Computed values

compound  space group  method  result
monoclinic PtRuSb₆  #12  r²SCAN+rVV10  main component Vzz of the EFG tensor at Ru -1.75 ×10²¹ V/m²; quadrupole asymmetry parameter for ruthenium 0.26; magnitude of e²qQ/h at the Ru site 19.5 MHz; highest Ru NQR frequency 5.77 MHz
monoclinic Ni₂Zr₂Hf₃  #12  r²SCAN  main component Vzz of the EFG tensor at Zr 2.59 ×10²¹ V/m²; quadrupole asymmetry parameter for zirconium 0.70; magnitude of e²qQ/h at the Zr site 11.0 MHz; highest Zr NQR frequency 3.06 MHz; main component Vzz of the EFG tensor at Ni 4.87 ×10²¹ V/m²; quadrupole asymmetry parameter for nickel 0.70
tetragonal InAu₄Ca₂Ge₃  #115  r²SCAN  main component Vzz of the EFG tensor at Ca 0.84 ×10²¹ V/m²; quadrupole asymmetry parameter for calcium 0.49; magnitude of e²qQ/h at the Ca site 0.830 MHz; highest Ca NQR frequency 0.174 MHz; main component Vzz of the EFG tensor at In -7.69 ×10²¹ V/m²; quadrupole asymmetry parameter for indium 0.00
orthorhombic Sn₂La₅Te₂  #64  r²SCAN+rVV10  main component Vzz of the EFG tensor at Sn 13.1 ×10²¹ V/m²; quadrupole asymmetry parameter for tin 0.22; main component Vzz of the EFG tensor at Te -2.49 ×10²¹ V/m²; quadrupole asymmetry parameter for tellurium 0.53
orthorhombic Zn₃Rh₄Mn  #47  r²SCAN  main component Vzz of the EFG tensor at Mn 0.88 ×10²¹ V/m²; quadrupole asymmetry parameter for manganese 0.23; magnitude of e²qQ/h at the Mn site 7.02 MHz; highest Mn NQR frequency 2.08 MHz
CrMnAl4  P4/mmm  r²SCAN  main component Vzz of the EFG tensor at Cr -0.04 ×10²¹ V/m²; quadrupole asymmetry parameter for chromium 0.00; magnitude of e²qQ/h at the Cr site 0.161 MHz; highest Cr NQR frequency 0.081 MHz; main component Vzz of the EFG tensor at Mn 0.03 ×10²¹ V/m²
orthorhombic HfMnBa₂Se₅  #36  r²SCAN+rVV10  main component Vzz of the EFG tensor at Mn 5.07 ×10²¹ V/m²; quadrupole asymmetry parameter for manganese 0.49; magnitude of e²qQ/h at the Mn site 40.5 MHz; highest Mn NQR frequency 11.6 MHz; main component Vzz of the EFG tensor at Hf -19.2 ×10²¹ V/m²; quadrupole asymmetry parameter for hafnium 0.41
tetragonal Al₂AgIr₂MnTi₂  #115  r²SCAN  main component Vzz of the EFG tensor at Ti -1.01 ×10²¹ V/m²; quadrupole asymmetry parameter for titanium 0.84; magnitude of e²qQ/h at the Ti site 6.04 MHz; highest Ti NQR frequency 1.20 MHz; main component Vzz of the EFG tensor at Mn -0.93 ×10²¹ V/m²; quadrupole asymmetry parameter for manganese 0.00
hexagonal Pb₂In₃RhLa₃  #189  r²SCAN  main component Vzz of the EFG tensor at In -14.4 ×10²¹ V/m²; quadrupole asymmetry parameter for indium 0.09; magnitude of e²qQ/h at the In site 268 MHz; highest In NQR frequency 44.6 MHz; main component Vzz of the EFG tensor at Pb -44.8 ×10²¹ V/m²; quadrupole asymmetry parameter for lead 0.00
hexagonal Ga₃CrY₃Ge₂  #189  r²SCAN  main component Vzz of the EFG tensor at Ga -9.27 ×10²¹ V/m²; quadrupole asymmetry parameter for gallium 0.21; magnitude of e²qQ/h at the Ga site 38.3 MHz; highest Ga NQR frequency 19.3 MHz; main component Vzz of the EFG tensor at Ge -10.7 ×10²¹ V/m²; quadrupole asymmetry parameter for germanium 0.00
trigonal Ba₃Li₂NaH₉  #164  r²SCAN  main component Vzz of the EFG tensor at Na -0.101 ×10²¹ V/m²; quadrupole asymmetry parameter for sodium 0.00; magnitude of e²qQ/h at the Na site 0.254 MHz; highest Na NQR frequency 0.127 MHz; main component Vzz of the EFG tensor at Li 0.006 ×10²¹ V/m²; quadrupole asymmetry parameter for lithium 0.00
triclinic ZnCuP₂O₇  #2  r²SCAN+U  main component Vzz of the EFG tensor at Cu -17.7 ×10²¹ V/m²; quadrupole asymmetry parameter for copper 0.12; magnitude of e²qQ/h at the Cu site 94.2 MHz; highest Cu NQR frequency 47.2 MHz; main component Vzz of the EFG tensor at Zn 5.86 ×10²¹ V/m²; quadrupole asymmetry parameter for zinc 0.45
orthorhombic RaCa₂C₂O₆F₂  #63  r²SCAN  main component Vzz of the EFG tensor at Ra 11.6 ×10²¹ V/m²; quadrupole asymmetry parameter for radium 0.62; main component Vzz of the EFG tensor at Ca -1.61 ×10²¹ V/m²; quadrupole asymmetry parameter for calcium 0.39; magnitude of e²qQ/h at the Ca site 1.59 MHz; highest Ca NQR frequency 0.336 MHz
hexagonal GaMoTiC  #186  r²SCAN  main component Vzz of the EFG tensor at C -0.16 ×10²¹ V/m²; quadrupole asymmetry parameter for carbon 0.00
hexagonal erbium disilicide  -  r²SCAN  main component Vzz of the EFG tensor at Si -1.78 ×10²¹ V/m²; quadrupole asymmetry parameter for silicon 0.00
monoclinic SnIn₅Ag  #15  r²SCAN  main component Vzz of the EFG tensor at Ag 2.26 ×10²¹ V/m²; quadrupole asymmetry parameter for silver 0.52; main component Vzz of the EFG tensor at Sn 4.35 ×10²¹ V/m²; quadrupole asymmetry parameter for tin 0.36
triclinic C₁₃H₁₁NO₃S  #2  r²SCAN+rVV10  main component Vzz of the EFG tensor at N -8.57 ×10²¹ V/m²; quadrupole asymmetry parameter for nitrogen 0.43; magnitude of e²qQ/h at the N site 4.24 MHz; highest N NQR frequency 3.63 MHz; main component Vzz of the EFG tensor at S 5.93 ×10²¹ V/m²; quadrupole asymmetry parameter for sulfur 0.25
orthorhombic CdAgCsO₂  #67  r²SCAN  main component Vzz of the EFG tensor at Cd -8.37 ×10²¹ V/m²; quadrupole asymmetry parameter for cadmium 0.93; main component Vzz of the EFG tensor at O 2.84 ×10²¹ V/m²; quadrupole asymmetry parameter for oxygen 0.31; magnitude of e²qQ/h at the O site 1.76 MHz; highest O NQR frequency 0.518 MHz
tetragonal AlFe₅Mn₂  #139  r²SCAN  main component Vzz of the EFG tensor at Mn -4.05 ×10²¹ V/m²; quadrupole asymmetry parameter for manganese 0.00; magnitude of e²qQ/h at the Mn site 32.3 MHz; highest Mn NQR frequency 9.70 MHz; main component Vzz of the EFG tensor at Al -0.35 ×10²¹ V/m²; quadrupole asymmetry parameter for aluminum 0.00
orthorhombic VScF₇  #63  r²SCAN+U  main component Vzz of the EFG tensor at Sc -2.53 ×10²¹ V/m²; quadrupole asymmetry parameter for scandium 0.36; magnitude of e²qQ/h at the Sc site 13.5 MHz; highest Sc NQR frequency 2.84 MHz; main component Vzz of the EFG tensor at V 4.77 ×10²¹ V/m²; quadrupole asymmetry parameter for vanadium 0.01
tetragonal CuPt₄Mg₃  #123  r²SCAN  main component Vzz of the EFG tensor at Cu -1.82 ×10²¹ V/m²; quadrupole asymmetry parameter for copper 0.00; magnitude of e²qQ/h at the Cu site 9.67 MHz; highest Cu NQR frequency 4.83 MHz
orthorhombic Sn₂RhSr  #63  r²SCAN  main component Vzz of the EFG tensor at Sn 12.8 ×10²¹ V/m²; quadrupole asymmetry parameter for tin 0.34
orthorhombic SnZn₅Sc₂  #63  r²SCAN  main component Vzz of the EFG tensor at Sn -1.87 ×10²¹ V/m²; quadrupole asymmetry parameter for tin 0.18
orthorhombic Sn₆MgSr  #38  r²SCAN  main component Vzz of the EFG tensor at Sr 1.99 ×10²¹ V/m²; quadrupole asymmetry parameter for strontium 0.33; magnitude of e²qQ/h at the Sr site 14.6 MHz; highest Sr NQR frequency 2.42 MHz; main component Vzz of the EFG tensor at Mg 0.51 ×10²¹ V/m²; quadrupole asymmetry parameter for magnesium 0.94